First-principles data

compound & case & functional & remark & result \\
\hline
aqueous cleavage of the Hf-O bond of Hf(OH)3-OZr(OH)3 (a cluster model of doped or mixed HfO2) by HF with H3O⁺ & with 3 extra waters treated explicitly, 1 mol L⁻¹ preassembled etchant, metal first coordinates the incoming group & PBE0-D3(BJ)/SMD//B3LYP-D4 & this method missed its lab check; includes the metal's uptake of water; the metal may hold too few waters; forms with a further bridge, which can be much lower, were left out & G(reactant complex) − G(separated reactants) at 25 °C -98.6 kJ/mol; G_rel of the 1st TS (forming Hf–F bond, 25 °C, zero at separated reactants) -84.5 kJ/mol; ΔG of the first intermediate (bond unbroken, new non-aqua ligand on the metal) vs. separated reactants at 25 °C -149.7 kJ/mol; ΔG(TS2, 2 H transfers) vs. separated reactants at 25 °C -103.2 kJ/mol; ΔG(separated reactants → Int2) at 25 °C, with the bond still intact and a new ligand other than water on the metal -159.6 kJ/mol; ΔG‡ for Hf-O bond cleavage via TS3 measured from the separated reactants at 25 °C -96.0 kJ/mol \\
SiH2(GeH3)-H + H2O (aqueous Si-H cleavage, SiGe cluster model) & +3 explicit H2O, pure H2O, direct, no adduct & ωB97M-V/SMD//B3LYP-D4 & this method missed its lab check & G(reactant complex) − G(separated reactants) at 25 °C 22.8 kJ/mol; Gibbs energy of the activated complex minus that of the isolated reactants at 25 °C (Si–O formation and Si–H rupture with 4-fold hydrogen transfer) 130.4 kJ/mol; ΔG(separated reactants → product complex) at 25 °C -34.0 kJ/mol \\
breaking of the silicon-silicon bond in Si(OH)3-SiH3 (a molecular model of silicon) by NH3 under aqueous conditions & explicit solvation by 3 further H2O, 1 mol dm⁻³ etchant, by an associative mechanism & ωB97M-V/SMD//B3LYP-D4 & this method missed its lab check & G(reactant complex) − G(separated reactants) at 25 °C 11.7 kJ/mol; G_rel of the 1st TS (forming Si–N bond, 25 °C, zero at separated reactants) 48.5 kJ/mol; Gibbs free energy of the first intermediate (adduct) relative to the separated reactants at 25 °C 46.3 kJ/mol; ΔG(TS2, Si–Si cleavage) vs. separated reactants at 25 °C 95.0 kJ/mol; ΔG(IM2) relative to isolated reactants (bond cleaved, new group on central atom, T = 25 °C) 76.2 kJ/mol; relative Gibbs energy of the third transition state (hydrogen transfer, 25 °C, separated reactants = 0) 78.1 kJ/mol \\
the aqueous oxidation of the Ge-H bond of Ge(SiH3)2F-H (a cluster model of SiGe) by peracetic acid & 3 further explicit waters, etchant at 1 mol/L, multistep oxidation & ωB97M-V/C-PCM//B3LYP-D4 & this method missed its lab check & G(reactant complex) − G(separated reactants) at 25 °C 23.1 kJ/mol; Gibbs free energy change for forming the intermediate adduct from the separated reactants at 25 °C 26.2 kJ/mol; ΔG(separated reactants → product complex) at 25 °C -359.2 kJ/mol \\
Si–H bond cleavage in the silicon cluster model Si(SiH3)2(OH)-H by OH⁻ in aqueous solution & explicit solvation by 3 further H2O, 1 mol dm⁻³ etchant, by an associative mechanism & PBE0-D3(BJ)/SMD//B3LYP-D4 & this method missed its lab check & G(reactant complex) − G(separated reactants) at 25 °C -14.7 kJ/mol; G_rel of the 1st TS (forming Si–O bond, 25 °C, zero at separated reactants) 44.0 kJ/mol; Gibbs free energy change for forming the intermediate adduct from the separated reactants at 25 °C 19.6 kJ/mol; Gibbs free energy of TS2 (Si–H cleavage and 2 H transfers) relative to the separated reactants at 25 °C 37.1 kJ/mol; ΔG(separated reactants → product complex) at 25 °C -76.3 kJ/mol \\
breaking of the Si-O bond of Si(OH)3-OH with HF as the aqueous etchant & explicit solvation by 3 further H2O, 1 mol dm⁻³ etchant, by an associative mechanism & PBE0-D3(BJ)/SMD//B3LYP-D4 & this method missed its lab check & G(reactant complex) − G(separated reactants) at 25 °C 12.0 kJ/mol; G_rel of the 1st TS (forming Si–F bond, 25 °C, zero at separated reactants) 66.2 kJ/mol; Gibbs free energy of the first intermediate (adduct) relative to the separated reactants at 25 °C 33.0 kJ/mol; G_rel of intermediate 2 (adduct, 25 °C, reference: reactants at infinite separation) 22.4 kJ/mol; ΔG‡ for Si-O bond cleavage via TS3 measured from the separated reactants at 25 °C 31.5 kJ/mol; ΔG(separated reactants → product complex) at 25 °C -5.9 kJ/mol \\
aqueous-phase hydrolysis of the Ge-Si linkage by water in the Ge(SiH3)(OH)2-SiH3 cluster representing SiGe & pure water, 3 explicit water molecules added, via the associative pathway & r2SCAN-D4/SMD//B3LYP-D4 & this method missed its lab check & G(reactant complex) − G(separated reactants) at 25 °C 3.3 kJ/mol; Gibbs free energy of the first intermediate (adduct) relative to the separated reactants at 25 °C 85.2 kJ/mol; Gibbs energy of the Ge–Si cleavage transition state (TS2) at 25 °C measured from the reactants at infinite separation 147.4 kJ/mol; ΔG(IM2) relative to isolated reactants (bond cleaved, new group on central atom, T = 25 °C) 138.3 kJ/mol; ΔG(separated reactants → product complex) at 25 °C -11.2 kJ/mol \\
aqueous cleavage of the B-O bond of [B(OH)F2-OSiH3]⁻ (a cluster model of borosilicate glass) by H3PO4 & 1 M etchant, +3 explicit H2O, dissociative route & ωB97M-V/C-PCM//B3LYP-D4 & this method missed its lab check & G(reactant complex) − G(separated reactants) at 25 °C 1.6 kJ/mol; Gibbs energy of the first transition state relative to the separated reactants (B-O breaks and H transfer, 25 °C) 49.7 kJ/mol; relative Gibbs free energy of the intermediate at 25 °C (bond broken and not replaced, separated reactants = 0) 44.9 kJ/mol; ΔG(separated reactants → product complex) at 25 °C -0.7 kJ/mol \\
cleavage of the Si–N bond in the silicon nitride model cluster Si(OH)3-N(SiH3)2 by aqueous OH⁻ in the presence of N(CH3)4⁺ & associative route in 1 M pre-associated etchant with 3 extra explicit solvent waters & r2SCAN-D4/SMD//B3LYP-D4 & this method missed its lab check & G(reactant complex) − G(separated reactants) at 25 °C -26.3 kJ/mol; G_rel of the 1st TS (forming Si–O bond, 25 °C, zero at separated reactants) 32.3 kJ/mol; Gibbs free energy change for forming the intermediate adduct from the separated reactants at 25 °C 6.0 kJ/mol; ΔG(TS2, Si–N cleavage + H transfer) vs. separated reactants at 25 °C 40.7 kJ/mol; ΔG(separated reactants → product complex) at 25 °C -50.9 kJ/mol \\
the aqueous cleavage of the Si-N bond of Si(NHSiH3)3-NH2 (a cluster model of silicon nitride) by HF with HCl & 3 further explicit waters, etchant at 1 mol/L, its parts already together, associative path & LC-ωPBE-D3(BJ)/SMD//B3LYP-D4 & this method missed its lab check & G(reactant complex) − G(separated reactants) at 25 °C -33.9 kJ/mol; Gibbs free energy of the first transition state (Si-F bond formation and H transfer) relative to the separated reactants at 25 °C -9.8 kJ/mol; Gibbs free energy of the first intermediate (adduct) relative to the separated reactants at 25 °C -54.3 kJ/mol; G_rel of intermediate 2 (adduct, 25 °C, reference: reactants at infinite separation) -76.9 kJ/mol; ΔG‡ for Si-N bond cleavage via TS3 measured from the separated reactants at 25 °C -34.2 kJ/mol; ΔG(separated reactants → product complex) at 25 °C -110.1 kJ/mol \\
bond-cleaving attack of water, assisted by F⁻, on the Si–N bond of the Si3N4 cluster model Si(NH2)2(OH)-NHSiH3 in the aqueous phase & explicit solvation by 3 further H2O, 1 mol dm⁻³ etchant, by an associative mechanism & ωB97M-V/SMD//B3LYP-D4 & this method missed its lab check & G(reactant complex) − G(separated reactants) at 25 °C 14.7 kJ/mol; G_rel of the 1st TS (forming Si–O bond, 25 °C, zero at separated reactants) 75.6 kJ/mol; Gibbs free energy of the first intermediate (adduct) relative to the separated reactants at 25 °C 61.9 kJ/mol; ΔG(TS2, 2 H transfers) vs. separated reactants at 25 °C 64.0 kJ/mol; G_rel of intermediate 2 (adduct, 25 °C, reference: reactants at infinite separation) 1.9 kJ/mol; G(INT3, adduct) − G(separated reactants) at 25 °C 56.5 kJ/mol \\
wet-etch step in which aqueous F⁻ breaks the Ge-Si bond of the SiGe cluster model GeF3-SiH3 & explicit solvation by 3 further H2O, 1 mol dm⁻³ etchant, by an associative mechanism & r2SCAN-D4/SMD//B3LYP-D4 & this method missed its lab check & G(reactant complex) − G(separated reactants) at 25 °C 37.5 kJ/mol; Gibbs free energy of the first intermediate (adduct) relative to the separated reactants at 25 °C -21.6 kJ/mol; G(TS2) − ΣG(isolated reactants) for the Ge–O bond-forming step at 25 °C -10.7 kJ/mol; G_rel of intermediate 2 (adduct, 25 °C, reference: reactants at infinite separation) -14.1 kJ/mol; G_rel of TS3 (breaking Ge···Si bond, 2 H transfers, zero at separated reactants, 25 °C) 113.4 kJ/mol; ΔG(separated reactants → product complex) at 25 °C -43.8 kJ/mol \\
the aqueous cleavage of the Si-O bond of Si(CH3)3-OSi(OH)3 (a cluster model of a silylated oxide or low-k film) by water & 3 further explicit waters, in pure water, direct path with no adduct & LC-ωPBE-D3(BJ)/SMD//B3LYP-D4 & this method missed its lab check & G(reactant complex) − G(separated reactants) at 25 °C 8.3 kJ/mol; Gibbs free energy of the transition state (Si–O formation, Si–O cleavage and 3 H transfers) relative to the separated reactants at 25 °C 149.2 kJ/mol; ΔG(separated reactants → product complex) at 25 °C 27.6 kJ/mol \\
Si–H bond cleavage in SiH(SiH3)2-H (Si cluster model) by H2O in aqueous solution & 1 further explicit water, in pure water, direct path with no adduct & ωB97M-V/SMD//B3LYP-D4 & this method missed its lab check & G(reactant complex) − G(separated reactants) at 25 °C 20.1 kJ/mol; Gibbs energy of the activated complex minus that of the isolated reactants at 25 °C (Si–O formation and Si–H rupture with 2-fold hydrogen transfer) 164.4 kJ/mol; ΔG(separated reactants → product complex) at 25 °C -23.3 kJ/mol \\
H2F3⁻ attack on a Si(OH)2F-OSi(OH)3 cluster representing SiO2 with Si–O bond rupture in aqueous medium & explicit solvation by 3 further H2O, 1 mol dm⁻³ etchant, by an associative mechanism & LC-ωPBE-D3(BJ)/SMD//B3LYP-D4 & this method missed its lab check & G(reactant complex) − G(separated reactants) at 25 °C 5.9 kJ/mol; Gibbs free energy of the first transition state (Si-F bond formation and 2 H transfers) relative to the separated reactants at 25 °C 26.3 kJ/mol; Gibbs free energy of the first intermediate (adduct) relative to the separated reactants at 25 °C 6.7 kJ/mol; G(TS2) − G(separated reactants) for H transfer at 25 °C 28.0 kJ/mol; G_rel of intermediate 2 (adduct, 25 °C, reference: reactants at infinite separation) 27.1 kJ/mol; ΔG‡ for Si-O bond cleavage via TS3 measured from the separated reactants at 25 °C 33.7 kJ/mol \\
Si-Ge bond oxidation in an aqueous medium with H2O2 as the oxidizing agent (SiGe represented by a SiH(GeH3)(OH)-GeH3 cluster) & extra explicit H2O: 3, etchant: 1 mol/L, reaction type: multistep oxidation & ωB97M-V/SMD//B3LYP-D4 & this method missed its lab check & G(reactant complex) − G(separated reactants) at 25 °C 24.7 kJ/mol; Gibbs free energy of the first intermediate (adduct) relative to the separated reactants at 25 °C 77.5 kJ/mol; G_rel of intermediate 2 (adduct, 25 °C, reference: reactants at infinite separation) 35.6 kJ/mol; Gibbs energy of the third transition state relative to the separated reactants (Ge-O forms, Si-Ge breaks, O-O breaks and H transfer, 25 °C) 91.5 kJ/mol; ΔG(separated reactants → product complex) at 25 °C -437.1 kJ/mol \\